DFT results

the gas-phase oxidative addition RhCp + Si2H6 → Rh(SiH3)2Cp by PW6B95-D3(BJ)//ωB97X-D3(BJ) (remark: the same calculation in ωB97M-V missed its lab check on activation energies) => TS enthalpy at 298 K vs. separated reactants (triplet path, step 2 of 2) -138.9 kJ/mol